When MoOCl<sub>4</sub>* → MoCl<sub>4</sub>* + O* on Mo(110) precovered with 7.1 CH<sub>3</sub>/nm² (1.12 nm² cell) is calculated with harmonic transition-state theory on optB88-vdW//rev-vdW-DF2 (remark: the same calculation in rev-vdW-DF2 missed its lab check on clean surfaces' barriers; the layer rearranges into a higher form than its reference, and a lower one may exist; the barrier may be too high, as the path starts above the reactants' lowest state; may be too fast, as any rise to the separated fragments isn't counted), the log10 k<sub>fwd</sub> (s⁻¹) at 200 °C is 3.7, the log10 k<sub>fwd</sub> (s⁻¹) at 300 °C is 5.3 and the log10 k<sub>fwd</sub> (s⁻¹) at 400 °C is 6.4.
We ran harmonic transition-state theory on optB88-vdW//rev-vdW-DF2 on MoOBr<sub>4</sub>* → MoBr<sub>4</sub>* + O* on the Si-terminated (10-11) surface of hexagonal MoSi<sub>2</sub> (remark: the same calculation in rev-vdW-DF2 missed its lab check on barriers; the surface itself rearranges; only an estimate, as no saddle converged; further bonds break past the saddle) and found that its log10 k<sub>fwd</sub> (s⁻¹) at 200 °C is 7.9, its log10 k<sub>fwd</sub> (s⁻¹) at 300 °C is 8.8, its log10 k<sub>fwd</sub> (s⁻¹) at 400 °C is 9.5 and its lg(k<sub>rev</sub>/s⁻¹) at 300 °C, site-normalised, unit coverages is 4.0.